Relaxed structures from a DFT study of the gas-phase ligand exchange TaCl5 + GeH4 → TaHCl4 + GeH3Cl

They can include metastable forms and fragments. Learned potentials proposed many of the starting structures.

The products' complex (5 Cl, 1 Ge, 4 H and 1 Ta atoms, singlet), relaxed in ωB97X-D3(BJ):
11
pbc="F F F"
Ta 1.36 0.941 0.034
Cl 2.229 -1.017 0.895
Cl -0.937 0.178 1.339
Cl -0.04 2.355 -1.136
Cl 1.397 2.153 2
Cl 3.193 1.441 -1.183
Ge -1.783 -1.261 -0.088
H -2.049 -0.473 -1.365
H 0.452 -0.228 -0.893
H -0.754 -2.377 -0.216
H -3.068 -1.712 0.613
